Relaxed structures from a DFT study of interstitial Cu at the perfect screw dislocation in GaAs (F-43m)

They can include metastable forms and reference structures, such as a clean host or a free molecule. Learned potentials proposed many of the starting structures, and made any amorphous part.

The defect in the dipole's cell (As288CuGa288, charge -1), relaxed in r2SCAN:
577
Lattice="21.2493 -19.6576 2.0034 20.655 19.6576 -2.0062 0 0 16.0337" pbc="T T T"
Ga 30.108 10.239 -0.964
As 13.843 9.352 -0.757
As 27.774 9.481 -0.75
Ga 13.84 6.899 -0.684
As 25.463 6.191 -0.562
Ga 16.158 10.181 -0.601
Ga 23.127 10.265 -0.565
As 16.159 12.634 -0.563
Ga 25.432 13.566 -0.589
As 18.513 6.125 -0.507
Ga 20.823 6.967 -0.488
As 20.814 9.422 -0.529
As 23.118 12.722 -0.504
Ga 18.466 13.478 -0.473
Ga 18.541 3.673 -0.363
As 18.444 15.931 -0.323
Ga 20.74 16.788 -0.291
Ga 33.795 0.314 0.005
Ga 40.729 0.402 0.03
As 20.656 19.237 -0.019
Ga 5.79 0.489 0.116
Ga 29.906 0.646 0.192
Ga 14.123 -2.951 0.381
Ga 28.021 -2.819 0.45
As 5.688 2.929 0.387
Ga 35.985 3.613 0.455
As 33.681 2.746 0.643
Ga 8.003 3.704 0.618
As 11.854 -3.877 0.694
As 8.01 6.17 0.728
As 30.41 -6.947 0.814
Ga 11.812 -6.293 0.776
Ga 31.291 6.954 0.917
As 10.338 9.41 0.971
As 31.292 9.414 0.99
As 9.461 -6.963 1.125
Ga 10.33 6.95 1.055
Ga 32.737 -6.193 1.163
As 32.747 -3.735 1.175
As 28.934 6.28 1.224
Ga 12.67 10.184 1.205
As 12.726 2.789 1.326
Ga 28.929 3.862 1.299
Ga 26.615 10.291 1.298
As 15.019 6.093 1.366
As 17.328 9.379 1.421
As 24.298 9.46 1.424
As 26.617 12.751 1.368
Ga 14.987 13.45 1.428
Ga 7.042 -2.762 1.531
Ga 15.031 3.637 1.514
As 21.991 6.159 1.525
Ga 17.334 6.925 1.472
Ga 24.303 7.003 1.452
Ga 19.64 10.22 1.474
As 19.63 12.674 1.526
Ga 21.937 13.519 1.524
As 4.742 -3.632 1.589
Ga 35.051 -2.937 1.58
Cu 31.589 -0.516 1.594
As 26.649 2.92 1.577
As 10.711 -0.563 1.66
As 19.71 2.853 1.678
Ga 22.013 3.704 1.665
As 21.904 15.971 1.683
Ga 12.945 0.374 1.915
Ga 26.573 0.454 1.887
As 17.498 -0.451 2.021
As 34.955 -0.5 2.005
As 24.315 -0.395 1.973
Ga 2.278 0.443 2.011
Ga 19.791 0.405 1.967
Ga 37.257 0.369 2.03
As 6.959 -0.327 2.098
As 20.004 -16.805 2.304
Ga 22.305 -15.95 2.313
As 22.199 -3.688 2.279
Ga 17.571 -2.902 2.27
Ga 24.504 -2.836 2.313
As 22.282 -13.496 2.447
As 19.923 -6.985 2.439
Ga 22.234 -6.141 2.438
As 15.27 -3.749 2.402
As 37.17 2.811 2.41
Ga 4.532 3.738 2.408
Ga 17.624 -12.741 2.5
Ga 24.593 -12.658 2.516
As 17.62 -10.282 2.547
As 24.592 -10.201 2.542
Ga 19.933 -9.441 2.492
Ga 15.28 -6.204 2.54
As 15.31 -13.579 2.604
As 26.908 -6.904 2.59
As 29.26 -3.638 2.563
Ga 10.612 -2.909 2.614
Ga 26.905 -9.356 2.669
As 9.175 3.019 2.719
Ga 12.967 -9.476 2.766
As 12.97 -7.025 2.777
Ga 29.24 -6.099 2.757
Ga 32.492 3.633 2.764
As 32.472 6.102 2.854
Ga 29.921 0.662 2.992
Ga 30.115 10.25 3.048
Ga 9.076 0.614 3.068
As 11.524 6.114 3.128
As 33.924 -7.026 3.193
Ga 8.291 -6.094 3.194
Ga 31.585 -2.905 3.157
As 30.12 3.045 3.248
Ga 11.523 3.648 3.224
Ga 13.845 6.918 3.328
Ga 27.777 7.026 3.285
As 13.839 9.375 3.254
As 27.782 9.479 3.276
As 8.316 -3.623 3.366
Ga 16.157 10.192 3.408
Ga 23.123 10.258 3.444
As 16.152 12.644 3.446
Ga 25.427 13.557 3.412
As 18.505 6.115 3.5
As 25.466 6.194 3.451
Ga 20.817 6.961 3.519
As 20.81 9.416 3.478
As 23.115 12.714 3.502
Ga 18.46 13.486 3.538
As 36.227 -3.758 3.576
As 16.217 2.813 3.58
Ga 18.529 3.66 3.646
Ga 25.486 3.739 3.574
Ga 38.523 -2.906 3.7
Ga 3.546 -2.827 3.652
As 23.183 2.892 3.688
As 18.434 15.939 3.689
Ga 20.731 16.794 3.722
As 27.851 -0.346 3.867
As 38.46 -0.457 3.984
As 3.387 -0.388 3.995
As 20.954 -0.422 3.994
Ga 16.261 0.375 3.963
Ga 23.231 0.442 3.968
Ga 40.746 0.402 4.023
As 20.646 19.242 4.007
As 31.612 -0.634 4.082
As 13.933 -0.479 4.067
Ga 33.845 0.33 4.113
Ga 5.653 0.446 4.077
As 23.478 -16.765 4.293
Ga 18.822 -15.998 4.343
As 18.737 -3.725 4.288
Ga 21.038 -2.871 4.255
Ga 18.761 -6.179 4.437
As 25.709 -3.63 4.375
Ga 14.079 -2.923 4.388
Ga 28.033 -2.784 4.441
As 5.709 2.914 4.396
As 18.8 -13.54 4.483
As 25.762 -13.466 4.526
Ga 21.111 -12.694 4.461
As 21.106 -10.237 4.498
Ga 23.421 -9.394 4.53
As 16.453 -7.021 4.529
As 23.415 -6.936 4.467
Ga 35.965 3.615 4.48
Ga 16.456 -9.476 4.569
Ga 25.732 -6.089 4.552
Ga 14.142 -12.765 4.656
Ga 28.076 -12.642 4.694
As 14.144 -10.31 4.72
As 28.08 -10.19 4.696
As 11.745 -3.659 4.68
As 33.659 2.763 4.676
Ga 7.996 3.842 4.677
As 30.419 -6.947 4.829
Ga 11.76 -6.144 4.777
As 7.988 6.263 4.751
Ga 30.407 -9.401 4.921
Ga 31.286 6.936 4.928
As 10.341 9.423 4.978
As 31.289 9.401 4.995
As 9.453 -6.942 5.141
Ga 10.335 6.967 5.06
Ga 32.763 -6.221 5.172
As 32.774 -3.798 5.197
As 28.957 6.174 5.243
Ga 12.669 10.197 5.227
Ga 26.604 10.299 5.304
As 12.719 2.739 5.364
Ga 28.958 3.708 5.376
As 15.014 6.076 5.373
As 17.326 9.376 5.427
As 24.293 9.455 5.433
As 26.601 12.75 5.379
Ga 14.985 13.455 5.446
Ga 7.06 -2.803 5.505
Ga 15.028 3.612 5.532
As 21.986 6.16 5.532
Ga 17.329 6.919 5.48
Ga 24.297 6.998 5.463
Ga 19.64 10.22 5.482
As 19.633 12.676 5.531
Ga 21.943 13.524 5.53
As 4.747 -3.648 5.589
Ga 35.058 -2.934 5.585
As 26.642 2.924 5.592
Ga 9.039 0.563 5.674
As 19.709 2.852 5.682
Ga 22.013 3.706 5.67
As 21.914 15.979 5.687
Ga 19.775 0.402 5.942
Ga 26.738 0.483 5.883
As 17.494 -0.46 5.966
As 35.072 -0.503 6.028
As 6.831 -0.382 6.028
As 24.43 -0.376 5.985
Ga 37.324 0.358 6.039
Ga 12.848 0.334 6.13
Ga 2.28 0.444 6.057
As 20.005 -16.806 6.31
Ga 22.305 -15.956 6.318
As 22.212 -3.68 6.292
Ga 17.561 -2.907 6.264
Ga 24.518 -2.822 6.325
Ga 22.24 -6.135 6.449
As 15.262 -3.759 6.382
As 37.182 2.803 6.413
Ga 4.529 3.736 6.39
As 22.287 -13.499 6.454
Ga 17.622 -12.739 6.513
Ga 24.598 -12.655 6.525
As 24.594 -10.2 6.549
Ga 19.934 -9.437 6.504
As 19.927 -6.98 6.452
Ga 15.277 -6.213 6.535
As 15.309 -13.577 6.625
As 17.621 -10.279 6.561
As 26.913 -6.911 6.594
As 29.26 -3.614 6.57
Ga 12.961 -9.481 6.741
Ga 26.913 -9.369 6.671
As 12.96 -7.025 6.724
As 9.169 2.877 6.651
Ga 29.237 -6.075 6.758
Ga 10.61 -3.01 6.827
Ga 32.427 3.612 6.822
As 32.459 6.09 6.87
Ga 31.601 -2.876 7.131
As 10.694 -0.584 7.082
As 31.703 -0.463 7.081
As 11.508 6.111 7.13
Ga 30.108 10.237 7.053
As 33.919 -7.013 7.227
Ga 8.269 -6.102 7.213
Ga 11.479 3.649 7.199
As 30.111 2.862 7.349
Ga 13.839 6.901 7.331
Ga 27.773 7.027 7.258
As 13.842 9.355 7.256
As 27.775 9.474 7.266
As 8.273 -3.645 7.405
Ga 16.157 10.184 7.415
Ga 25.431 13.567 7.427
As 18.513 6.125 7.509
As 25.466 6.185 7.456
Ga 20.823 6.968 7.529
As 20.814 9.423 7.487
Ga 23.126 10.266 7.451
As 16.156 12.637 7.453
As 23.118 12.722 7.513
Ga 18.463 13.48 7.544
As 36.221 -3.755 7.594
As 16.242 2.817 7.595
Ga 25.484 3.728 7.606
Ga 38.515 -2.905 7.719
Ga 3.56 -2.818 7.654
As 23.175 2.89 7.693
Ga 18.541 3.673 7.653
As 18.441 15.933 7.694
Ga 20.737 16.789 7.726
Ga 23.221 0.438 7.939
As 38.45 -0.459 8.025
As 3.486 -0.376 8.012
As 20.926 -0.418 7.986
As 27.79 -0.384 7.973
Ga 16.426 0.382 7.965
Ga 40.726 0.402 8.047
As 20.653 19.238 7.999
As 14.185 -0.501 8.053
Ga 33.774 0.291 8.061
Ga 5.788 0.49 8.133
As 23.473 -16.763 8.306
As 18.724 -3.719 8.293
Ga 21.027 -2.867 8.258
Ga 18.823 -15.995 8.35
Ga 18.752 -6.174 8.445
As 25.697 -3.653 8.385
Ga 14.122 -2.951 8.397
Ga 30.003 0.542 8.379
As 5.687 2.929 8.403
As 18.804 -13.539 8.489
As 25.764 -13.466 8.538
Ga 21.113 -12.696 8.466
As 21.107 -10.241 8.505
Ga 23.42 -9.399 8.538
As 16.44 -7.013 8.539
As 23.411 -6.945 8.476
Ga 28.013 -2.811 8.464
Ga 35.973 3.613 8.476
Ga 16.445 -9.472 8.578
Ga 25.726 -6.105 8.557
Ga 8.002 3.705 8.634
Ga 14.125 -12.752 8.668
Ga 28.071 -12.622 8.737
As 14.124 -10.285 8.728
As 28.078 -10.174 8.721
As 11.854 -3.878 8.71
As 33.679 2.743 8.675
As 8.01 6.17 8.745
As 30.411 -6.938 8.832
Ga 11.812 -6.294 8.793
Ga 30.411 -9.397 8.932
Ga 31.289 6.955 8.933
As 10.337 9.411 8.987
As 31.292 9.415 9.007
As 9.461 -6.964 9.141
Ga 10.33 6.951 9.071
Ga 32.733 -6.164 9.185
As 32.741 -3.71 9.211
As 28.939 6.265 9.242
Ga 12.67 10.183 9.219
As 12.726 2.789 9.342
Ga 28.953 3.841 9.313
Ga 26.616 10.29 9.312
As 15.019 6.093 9.38
As 17.328 9.38 9.437
As 24.298 9.459 9.439
As 26.617 12.751 9.383
Ga 14.986 13.451 9.447
Ga 7.042 -2.762 9.547
Ga 15.031 3.637 9.53
As 21.992 6.159 9.541
Ga 17.333 6.925 9.488
Ga 24.304 7.002 9.467
Ga 19.639 10.22 9.49
As 19.63 12.674 9.541
Ga 21.937 13.519 9.541
As 4.742 -3.632 9.605
Ga 35.045 -2.932 9.602
As 26.663 2.911 9.598
As 10.711 -0.563 9.676
As 19.71 2.853 9.694
Ga 22.013 3.703 9.68
As 21.904 15.972 9.699
Ga 12.944 0.374 9.931
Ga 26.602 0.439 9.915
As 17.498 -0.451 10.036
As 34.972 -0.498 10.025
As 24.332 -0.394 9.993
Ga 2.276 0.443 10.028
Ga 19.791 0.405 9.981
As 6.959 -0.327 10.115
Ga 37.257 0.372 10.055
As 20.003 -16.805 10.32
Ga 22.304 -15.95 10.33
As 22.199 -3.688 10.295
Ga 17.571 -2.902 10.286
Ga 24.503 -2.834 10.328
As 15.27 -3.749 10.418
As 37.173 2.815 10.425
Ga 4.531 3.737 10.425
As 22.282 -13.496 10.464
Ga 17.624 -12.74 10.517
Ga 24.593 -12.657 10.532
Ga 19.933 -9.441 10.508
As 19.923 -6.985 10.455
Ga 22.234 -6.141 10.455
As 15.312 -13.578 10.623
As 17.621 -10.281 10.564
As 24.592 -10.2 10.558
As 26.91 -6.902 10.606
Ga 15.28 -6.203 10.556
As 29.266 -3.625 10.578
Ga 10.612 -2.909 10.63
Ga 26.906 -9.354 10.686
As 9.175 3.018 10.736
Ga 12.966 -9.475 10.783
As 12.97 -7.024 10.793
Ga 29.239 -6.084 10.772
Ga 32.484 3.646 10.781
Ga 30.016 0.62 10.925
As 32.474 6.111 10.872
Ga 9.076 0.614 11.084
As 11.524 6.113 11.144
Ga 30.114 10.252 11.063
As 33.924 -7.028 11.205
Ga 8.29 -6.094 11.209
Ga 31.593 -2.875 11.196
Ga 11.523 3.647 11.241
As 30.128 3.024 11.274
Ga 13.846 6.915 11.343
Ga 27.778 7.027 11.293
As 13.841 9.37 11.267
As 27.782 9.48 11.29
As 8.316 -3.623 11.382
Ga 16.158 10.189 11.425
Ga 25.427 13.557 11.428
As 18.504 6.115 11.516
As 25.467 6.194 11.466
Ga 20.816 6.961 11.534
As 20.81 9.416 11.494
Ga 23.123 10.258 11.459
As 16.154 12.642 11.462
As 23.115 12.714 11.518
As 36.226 -3.758 11.595
As 16.216 2.814 11.596
Ga 25.488 3.738 11.58
Ga 18.462 13.484 11.554
Ga 38.521 -2.906 11.719
Ga 3.546 -2.827 11.668
As 23.183 2.893 11.703
Ga 18.528 3.66 11.661
As 18.437 15.937 11.704
Ga 20.733 16.793 11.739
As 27.898 -0.319 11.899
As 38.46 -0.457 12.006
As 3.387 -0.388 12.012
As 20.953 -0.422 12.008
Ga 16.26 0.375 11.978
Ga 23.229 0.443 11.976
Ga 40.746 0.402 12.044
As 20.649 19.241 12.025
As 13.933 -0.479 12.083
Ga 33.82 0.31 12.103
Ga 5.653 0.446 12.094
As 31.602 -0.639 12.161
As 23.478 -16.766 12.31
As 18.737 -3.725 12.305
Ga 21.037 -2.871 12.271
Ga 18.822 -15.996 12.359
As 25.706 -3.629 12.389
Ga 14.079 -2.923 12.404
Ga 28.019 -2.755 12.431
As 5.709 2.914 12.412
As 18.801 -13.539 12.499
As 25.762 -13.467 12.543
Ga 21.112 -12.694 12.478
As 21.106 -10.236 12.515
Ga 23.421 -9.393 12.546
As 16.453 -7.019 12.546
As 23.414 -6.936 12.484
Ga 18.762 -6.178 12.454
Ga 35.968 3.616 12.493
Ga 16.457 -9.474 12.585
Ga 25.731 -6.088 12.566
Ga 14.144 -12.76 12.672
Ga 28.075 -12.644 12.71
As 14.146 -10.306 12.737
As 28.079 -10.192 12.712
As 11.745 -3.658 12.697
As 33.666 2.755 12.678
Ga 7.996 3.84 12.694
As 30.417 -6.95 12.843
Ga 11.76 -6.143 12.794
As 7.988 6.261 12.767
Ga 30.406 -9.404 12.937
Ga 31.284 6.943 12.938
As 10.341 9.419 12.994
As 31.289 9.406 13.012
Ga 10.334 6.963 13.076
As 9.453 -6.941 13.158
Ga 32.766 -6.245 13.19
As 32.784 -3.827 13.206
Ga 12.673 10.183 13.244
As 28.953 6.187 13.257
Ga 26.603 10.3 13.318
As 12.719 2.739 13.381
Ga 28.952 3.723 13.35
As 15.014 6.075 13.39
As 17.327 9.375 13.443
As 24.293 9.456 13.448
As 26.601 12.751 13.395
Ga 7.061 -2.803 13.522
Ga 15.028 3.612 13.549
As 21.986 6.16 13.548
Ga 17.33 6.917 13.497
Ga 24.296 6.999 13.475
Ga 19.641 10.218 13.498
As 19.635 12.675 13.548
Ga 14.989 13.448 13.462
Ga 21.945 13.523 13.547
As 4.748 -3.648 13.604
Ga 35.055 -2.947 13.609
As 26.641 2.93 13.603
Ga 9.039 0.563 13.69
As 19.708 2.853 13.698
Ga 22.011 3.707 13.682
As 21.916 15.978 13.703
Ga 26.718 0.485 13.866
As 17.492 -0.459 13.982
As 35.065 -0.504 14.025
As 6.832 -0.382 14.045
As 24.417 -0.375 13.999
Ga 19.773 0.403 13.956
Ga 12.849 0.334 14.147
Ga 2.283 0.443 14.074
Ga 37.323 0.359 14.059
As 20.006 -16.806 14.326
Ga 22.306 -15.956 14.334
As 22.21 -3.679 14.309
Ga 17.561 -2.907 14.281
Ga 24.515 -2.82 14.336
As 15.262 -3.758 14.399
As 37.185 2.804 14.426
Ga 4.529 3.735 14.407
As 22.287 -13.5 14.471
Ga 17.623 -12.738 14.528
Ga 24.597 -12.656 14.542
Ga 19.935 -9.437 14.52
As 19.927 -6.98 14.469
Ga 22.24 -6.135 14.466
As 15.311 -13.576 14.64
As 17.622 -10.278 14.577
As 24.592 -10.202 14.566
As 26.907 -6.917 14.609
Ga 15.277 -6.211 14.551
As 29.234 -3.63 14.574
Ga 26.911 -9.374 14.687
As 12.96 -7.023 14.741
As 9.169 2.877 14.668
Ga 12.961 -9.478 14.757
Ga 29.231 -6.09 14.773
Ga 10.61 -3.01 14.844
Ga 32.462 3.624 14.806
As 32.46 6.098 14.881
Ga 31.578 -2.968 15.123
As 10.695 -0.584 15.1
As 31.668 -0.528 15.105
As 11.508 6.11 15.148
As 33.927 -7.031 15.241
Ga 8.27 -6.102 15.23
Ga 11.479 3.648 15.216
Ga 27.768 7.036 15.269
As 8.273 -3.644 15.422
As 30.117 2.939 15.352
As 36.227 -3.76 15.611
As 16.242 2.818 15.613
Ga 25.477 3.735 15.61
Ga 38.521 -2.909 15.735
Ga 3.562 -2.819 15.671
As 23.172 2.893 15.708
As 38.453 -0.462 16.039
As 3.488 -0.376 16.029
As 20.919 -0.418 16.002
As 27.75 -0.389 15.977
Ga 16.426 0.383 15.983
Ga 23.21 0.441 15.951
As 14.185 -0.501 16.071
As 23.474 -16.763 16.323
As 18.723 -3.718 16.31
Ga 21.026 -2.867 16.275
Ga 18.827 -15.994 16.366
As 25.698 -3.648 16.4
As 18.805 -13.539 16.506
Ga 21.114 -12.695 16.483
As 21.108 -10.24 16.522
As 23.412 -6.943 16.493
Ga 18.752 -6.174 16.462
As 25.764 -13.467 16.555
Ga 16.446 -9.471 16.595
Ga 23.421 -9.398 16.555
As 16.44 -7.013 16.556
Ga 25.728 -6.104 16.573
Ga 14.129 -12.749 16.681
As 14.125 -10.283 16.745
As 28.077 -10.177 16.738
Ga 28.071 -12.625 16.754
Ga 30.411 -9.405 16.948
